Computed values

amorphous InGaZnO4 (cooled at 3 K/ps), In atom (with a share of the trapped electrons; neighbours O at 2.11, 2.26, 2.28 and 2.52 Å; nearest metal Ga at 2.64 Å; 2.87 Å from the defect) at interstitial H (charge -1; as a hydroxyl; nearest metals Ga at 2.4 Å, Ga at 2.4 Å, In at 2.6 Å, In at 2.7 Å and In at 2.9 Å) by LAK on r2SCAN geometries (remark: such values missed their lab check, which had only other elements; a learned potential made the glass; metals trap two of the electrons, and in HSE06 such forms are almost never as stable as charge +1) → indium-115 quadrupolar coupling C_Q -430 MHz, electric field gradient asymmetry parameter 0.62
amorphous InGaO_x (In/Ga = 3/1), In atom (bonded to 4 O; to 5 O without the defect; 2.63 Å from the defect) at an O vacancy holding one H (charge +1; as H on metal; the missing O was bonded to 2 In and 1 Ga; nearest metals Ga at 1.8 Å, In at 2.6 Å, In at 2.6 Å, Ga at 2.9 Å and In at 3.6 Å) by LAK on r2SCAN geometries (remark: such values missed their lab check, which had only other elements; a learned potential made the glass) → indium-115 quadrupolar coupling C_Q -335 MHz
amorphous InGaZnO_x (In/Ga/Zn molar ratio 2/1/1), In atom (bonded to 6 O; 3.71 Å from the defect) at an O vacancy (charge 0; the missing O was bonded to 2 In, 1 Ga and 1 Zn; nearest metals Ga at 1.7 Å, In at 2.0 Å, In at 2.2 Å, Zn at 2.2 Å and Zn at 3.1 Å) by r2SCAN meta-GGA (remark: such values missed their lab check, which had only other elements; a learned potential made the glass; it may ionize in a larger cell) → indium-115 quadrupolar coupling C_Q -267 MHz, electric field gradient asymmetry parameter 0.61
amorphous InGaZnO_x (In/Ga/Zn molar ratio 2/2/1), In atom (bonded to 6 O at 2.09 to 2.30 Å), defect-free, quenched sample 3 by LAK on r2SCAN geometries (remark: such values missed their lab check, which had only other elements; a learned potential made the glass) → indium-115 quadrupolar coupling C_Q -135 MHz
amorphous InZnO_x (In/Zn = 5/1), In atom (bonded to 6 O; 3.88 Å from the defect) at interstitial H (charge -1; as H on metal; nearest metals In at 1.9 Å, In at 2.0 Å, In at 2.2 Å, In at 3.2 Å and Zn at 3.3 Å) by r2SCAN meta-GGA (remark: such values missed their lab check, which had only other elements; a learned potential made the glass; usually not the lowest form at this charge) → indium-115 quadrupolar coupling C_Q 148 MHz, electric field gradient asymmetry parameter 0.75